DFT results

half-Heusler HfNiSi (110) surface, t_film = 6.1 Å / RPBE (remark: doubtful: it includes the strain energy of another functional's geometry) / surface energy per unit area 2.13 J m⁻²
MgZr [R-3m], (11-20) surface, 10.6 Å film / EAM (force field) / surface energy per unit area 1.43 J m⁻²
MgCdZn2O4 [Amm2], (010) surface, 8.0 Å film / DFT-PBE / surface energy per unit area 1.78 J m⁻²
Cd2SeTe [P4/nmm], (100) surface, 4.2 Å film / PET-OMat-S (machine-learned potential) / surface energy per unit area 0.18 J m⁻²
orthorhombic TaW₂Mo₂ (010) surface [Fmm2, No. 42], t_film = 6.8 Å / EAM (force field) / surface energy per unit area 2.29 J m⁻²
trigonal Au₂Cu (0001) surface [P3̄m1, No. 164], t_film = 13.3 Å / PET-OMat-S (machine-learned potential) / surface energy per unit area 0.62 J m⁻²
orthorhombic IrNiSi₂ (010) surface [Pmc2₁, No. 26], t_film = 6.0 Å / DFT (LDA) (remark: doubtful: it includes the strain energy of another functional's geometry) / surface energy per unit area 3.30 J m⁻²
rutile-type SiO₂ (001) surface, t_film = 6.7 Å / DFT (r2SCAN) / surface energy per unit area 3.07 J m⁻²; vs expt.: SiO2 (amorphous): mean surface energy 0.259 J/m² (296 K, surface enthalpy, dried precipitated silica gel, heat of solution calorimetry)